1. NiBa3O4 (R-3c, No. 167), substitutional La on the Ba site, 1 in 12: r2SCAN meta-GGA net spin moment of the cell 7 μB, largest spin moment on one atom 1.396 μB
2. MgGa (P-6m2), In substituting for Ga, 1 in 18: r2SCAN meta-GGA lattice constant a 3.201 Å, lattice constant c 4.425 Å, mean distance from the doped site to its 12 nearest neighbours 3.138 Å, change in volume per atom 1.425 %
3. SnBiSbTe4 (P2/m): LAK hole mass (harmonic mean over directions) 0.122 m_e
4. BaZn2Sb2 (P-3m1), (10-11) surface, 10.5 Å film: MGGAC electron affinity 3.16 eV
5. Au3Pt4 (R-3m, No. 166), substitutional Pd on the Pt site (site 1 of 2), 25% Pd: r2SCAN meta-GGA lattice constant a 2.821 Å, lattice constant c 49.26 Å, mean distance from the doped site to its 12 nearest neighbours 2.815 Å, change in volume per atom -0.238 %
6. Al4CoRu3 (I4/mmm, No. 139), (1 0 0)-oriented surface, 4.2 Å film: vdW-DF-cx (remark: doubtful: it includes the strain energy of another functional's geometry) surface energy 2.86 J/m2
7. Sn3Bi6Sb2As (C2/m): DFT (PBEsol) density of states within about 0.4 eV of the Fermi level 0.540 states/eV per atom
8. CoPd6Zn (P4/mmm), neutral Zn vacancy, 32-atom cell: r2SCAN meta-GGA density of states within about 0.4 eV of the Fermi level 0.897 states/eV per atom, spin polarisation near the Fermi level -25.85 %, largest spin moment on one atom 2.347 μB
9. Ti2As (P31m, No. 157), neutral Ti vacancy defect (12-fold site), 54-atom cell, As-rich: TM (remark: doubtful: it includes the strain energy of another functional's geometry) formation energy -0.65 eV
10. ordered AgTe0.5S0.5 (P1, No. 1): SG4 calculated widest gap near the Fermi level 0.344 eV, calculated gap between filled and empty levels 0.344 eV
11. Ta2W2MoS10, sheet: rev-vdW-DF2 electron affinity 5.75 eV
12. wakefieldite (VYO4), substitutional Pb on the vanadium site, 1 in 6: r2SCAN meta-GGA substitution energy 10.07 eV
13. NbLi5O5 (C2/c, No. 15), neutral Nb-on-Li antisite (site 1 of 3), 44-atom cell: MS1 net spin moment of the cell 2 μB, largest spin moment on one atom 1.064 μB
14. IrBa2O3 (Immm, No. 71), (0 1 0)-oriented surface, 8.0 Å film: DFT (PBEsol) work function 2.30 eV
15. RuIr3Co3 (P63/m), neutral Ir vacancy, 28-atom cell: DFT (PBEsol) mean outward shift of the defect site's first shell of neighbours -0.034 Å, largest shift of a host atom 0.061 Å
16. La2NiPtO6 (P21/c), neutral La vacancy, 40-atom cell, from the pure elements: DFT (PBEsol) formation energy 10.05 eV
17. TaWGeSi3 (P4mm), neutral Si-on-Ge antisite, 24-atom cell: r2SCAN meta-GGA density of states within about 0.4 eV of the Fermi level 0.219 states/eV per atom
18. Al7Au2Sr3 (C2/m, No. 12), substitutional In on the Al site (7-fold site), 1 in 21: r2SCAN meta-GGA substitution energy -0.02 eV
19. B4CO4, slab model of the (110) surface, about 12 Å thick (on the ordered crystal's own axes), with S for the outermost O: HSE06 hybrid DFT calculated band gap 3.23 eV
20. As2PS6 (P-31m): r2SCAN+D3(BJ) (remark: doubtful: the cell and its end members may not have kept one structure) energy of mixing from AsS2 and PS2 in the P-3m1 structure -31.89 meV/atom
21. Y2MnS4 (I41/amd), Zr substituting for Y, 1 in 8: r2SCAN meta-GGA (remark: doubtful: the moment doesn't fit the electron count, so bands are partly filled on this k-mesh) net spin moment of the cell 19.11 μB, largest spin moment on one atom 4.402 μB
22. Ga4CoIrSc2 (Amm2, No. 38), (0 1 0)-oriented surface, 10.2 Å film: r2SCAN meta-GGA work function 4.41 eV
23. BiN9 (P-1), neutral Bi vacancy, 40-atom cell: optB88-vdW net spin moment of the cell 2.984 μB, largest spin moment on one atom 0.291 μB
24. Ti2PBi (P6_3/mmc, No. 194), substitutional C on the P site, 1 in 8: HSEsol density of states within about 0.4 eV of the Fermi level 0.418 states/eV per atom
25. Zn2In2O5 (R3m), N substituting for O (site 5 of 5), 1 in 20: HISS calculated widest gap near the Fermi level 2.135 eV, calculated gap between filled and empty levels 2.135 eV, net spin moment of the cell 1 μB, largest spin moment on one atom 0.677 μB [lab value: Zn2In2O5 (phase not stated): band gap 2.8 eV (n-type conducting)]
26. Al3GaIn3P7 (R3m, No. 160), substitutional Sn on the In site (site 1 of 3), 1 in 9: optB88-vdW (remark: doubtful: it includes the strain energy of another functional's geometry) substitution energy 1.21 eV
27. AgCu2Au9 (Cmmm, No. 65): PET-OMat-S (machine-learned potential) transverse speed of sound in a polycrystal 0.995 km/s, elastic Debye temperature 131.3 K
28. WNb11 (Immm, No. 71), (0 0 1)-oriented surface, 14.7 Å film: r2SCAN meta-GGA surface energy 2.43 J/m2
29. Ca6HfSe6S2 (I4/mmm): evGW0@r2SCAN calculated band gap 3.60 eV
30. Sr3GeO5 (P-43m, No. 215), neutral Sr vacancy defect, 36-atom cell, from the pure elements: r2SCAN+D3(BJ)-ATM formation energy 8.02 eV
31. MoTi4HfN6 (C2/m, No. 12), (1 0 0)-oriented surface, 13.6 Å film: DFT (PBEsol) work function 3.51 eV
32. Mn2NbS6 (C2/m, No. 12): rVV10 lowest optical phonon at the zone centre (negative if imaginary) -50.87 cm⁻¹